[r²SCAN+U] beta-Al2TiO5: G = 105 GPa, E-modulus = 268 GPa; vs observed: Young's modulus 18 GPa (300 to 1260 K, mean over range, likely microcracked ceramic)
[r2SCAN] ThBC (space group P4122): atomic volume = 15.2 Å³ per atom
[G₀W₀@r²SCAN] ordered Mg0.8Cd0.2Te (space group No. 82): calculated G0W0 band gap used for the scissor correction of the spectrum = 3.63 eV, calculated E_g (G0W0) = 3.63 eV
[r²SCAN+rVV10] Ti2Sn3O10 (space group No. 35): atomic volume = 11.3 Å³ per atom
[HSE06] Ca3(BO3)As (space group P63/mmc): calculated band gap = 3.05 eV
[r2SCAN] Ni3AlO6 (space group P-3m1): calculated band gap = 0.00 eV
[r2SCAN] Ni3PtGa4 (space group R3), (10-11) surface, no spin: γ_surf = 1.43 J m⁻²
[r²SCAN+rVV10] Sr3Pd2Bi3 (space group Cmcm): K_0 = 53 GPa
[r2SCAN] Ta2NiAs (space group No. 11): principal plasma energy ratio ħω_p,mid/ħω_p,max = 0.85, solar absorptance α_s (flat surface) = 47 %, daylight transmittance at a film thickness of 200 nm = 0.00 %, quasi-static Q_LSPR (−ε_1/ε_2) at 555 nm = 0.00, reflectance at 555 nm = 49 %, reflectance contrast between polarisations at 555 nm = 4 points
[HSE06] α-TeO2: calculated band gap = 4.15 eV; vs observed: optical gap 3.75 eV (α)
[harmonic phonons in HSE06 (as a correction to r²SCAN's)] CaTi(BO3)2 (space group No. 148): average phonon frequency (HSE06) = 535 cm^-1, E_ZPE from HSE06 phonons = 99.6 meV per atom, HSE06-calculated lowest vibrational frequency among modes that double the unit cell (negative for an unstable mode) = 92 cm^-1, maximum phonon frequency (HSE06) = 1418 cm^-1
[r²SCAN+U] NaNiIO6 (space group P312): net magnetic moment μ = 0.00 μ_B/atom
[r2SCAN] TaFeB3 (space group No. 63): max. atomic moment = 1.70 μB, saturation magnetisation μ_0M_s = 0.00 T, magnitude of the spin polarization at the Fermi level = 0.00 %, FM stabilisation energy against the most favourable competing order = -61 meV per magnetic atom
[r2SCAN] SrZn5 (space group P6/mmm), (21-30) surface: γ_surf = 0.98 J m⁻²
[G₀W₀@r²SCAN (with r²SCAN's spin-orbit coupling added)] NaInTe2 (space group No. 140): calculated E_g,dir − E_g (G0W0+SOC) = 0.27 eV
[r2SCAN] Li3Mg4Ni (space group No. 123): atomic volume = 18.2 Å³ per atom